Simulation summary

1. monoclinic ZrO$_{2}$ (space group P2$_{1}$/c), C$_{\mathrm{O}}$–Ga$_{\mathrm{Zr}}$, charge +2, spin 1/2, on the O site with 3 Zr at a mean 2.09 Å, about C1 symmetry, nucleus: Zr with 6 O at 2.02 to 2.28 Å and 1 C at 2.68 Å, 2.68 Å from the atom with the most spin: DFT-HSE06 (remark: the isotropic part is numerically unsure by about 3 MHz; the isotropic part lacks core polarization) smallest-magnitude principal value of the ⁹¹Zr hyperfine tensor 4.17 MHz, ⁹¹Zr hyperfine interaction tensor eigenvalue of second-largest magnitude 12.0 MHz, ⁹¹Zr hyperfine interaction tensor eigenvalue of greatest magnitude -16.8 MHz